Computed values

Q: What does DFT-r2SCAN give for HgS in Pnma (temperature: 900, carriers: electrons, doping: 19)?
A: The n-type power factor anisotropy at 900 K (AMSET, best-axis peak over worst-axis value at the same doping) is 12.1, the peak dimensionless figure of merit for electron carriers at 900 K with an assumed phonon thermal conductivity κ_ph is 0.70, the electron deformation potential is 2.9 eV and the ion-clamped dielectric constant passed to AMSET is 7.0.

Task: estimate the DFT-r2SCAN result for Sc3InO6 in R3 (temperature: 900, carriers: electrons, doping: 19).
Answer: n-type power factor anisotropy at 900 K (AMSET, best-axis peak over worst-axis value at the same doping) 1.1, peak dimensionless figure of merit for electron carriers at 900 K with an assumed phonon thermal conductivity κ_ph 0.22, electron deformation potential 4.2 eV, ion-clamped dielectric constant passed to AMSET 4.4, ε_s (AMSET input) 17.0 and effective polar optical phonon energy ħω_po 82 meV

Task: estimate the DFT-r2SCAN result for Hf4Zr6Co9AuSn2Bi8 in P-4 (temperature: 900, carriers: electrons, doping: 19).
Answer: n-type power factor anisotropy at 900 K (AMSET, best-axis peak over worst-axis value at the same doping) 2.9, peak dimensionless figure of merit for electron carriers at 900 K with an assumed phonon thermal conductivity κ_ph 1.48, electron deformation potential 0.4 eV, ion-clamped dielectric constant passed to AMSET 19.0, ε_s (AMSET input) 27.9 and effective polar optical phonon energy ħω_po 31 meV

Q: What does DFT-r2SCAN give for Ag3TaSe4 in P-43m (temperature: 900, carriers: electrons, doping: 19)?
A: The n-type power factor anisotropy at 900 K (AMSET, best-axis peak over worst-axis value at the same doping) is 1.0, the peak dimensionless figure of merit for electron carriers at 900 K with an assumed phonon thermal conductivity κ_ph is 0.57, the electron deformation potential is 2.7 eV and the ion-clamped dielectric constant passed to AMSET is 5.2.